Simulation summary

optPBE-vdW predicts that MnGe₄Se₅(100) (space group I4, no. 79) (thickness t = 8.7 Å) has a CBM depth below vacuum of 3.97 eV. r²SCAN predicts that BeGeN₂(010) (space group Pna2₁, no. 33) (thickness t = 11.8 Å) has a CBM depth below vacuum of 3.28 eV.